DFT results

Within r²SCAN+SOC, YRuCu (Imma) (+2% biaxial strain in the (001) plane) is found to have a cell volume per atom of 17.2 Å³ per atom.
Zr2InAl (I-4m2) was studied in DFT (PBEsol), where its calculated electronic band gap equals 0.00 eV.
Within HSE06+D3, AuPS2 (Pm) (remark: without LO-TO splitting) is found to have an ω_max(Γ) of 610 cm⁻¹.
Within SG4, indium aluminum phosphide (InAl₃P₄) (#156) is found to have a cell volume per atom of 21.4 Å³ per atom.